Computed values

## AsGe2Sb3Zn2 (space group C2)
DFT (r2SCAN) results
volume: 26.9 Å³ per atom